We ran rev-vdW-DF2 on adsorbed BHCl2 on Ni(111) and found that its shortest Cl–Ni bond length between adsorbate and surface is 2.35 angstrom, its shortest B–Ni bond length between adsorbate and surface is 2.02 angstrom, its shortest H–Ni bond length between adsorbate and surface is 1.65 angstrom, its intramolecular Cl–B bond length of the adsorbed species is 1.87 angstrom and its intramolecular B–H bond length of the adsorbed species is 1.30 angstrom.